| Crystal | Case | Method | Remark | Quadrupole coupling C_Q of ¹¹⁵In [MHz] |
|---|---|---|---|---|
| amorphous InGaZnO4 of low density (4.75 g/cm³) | In atom (bonded to 5 O and 1 H; to 6 O without the defect; 2.12 Å from the defect) at an O vacancy holding two H (charge +2; as one H on metal and a hydroxyl; the missing O was bonded to 2 In, 1 Ga and 1 Zn; nearest metals Ga at 1.9 Å, In at 2.2 Å, In at 2.6 Å, Zn at 2.6 Å and Zn at 3.5 Å) | HSE06 on r2SCAN geometries | such values missed their lab check, which had only other elements; a learned potential made the glass | 355 |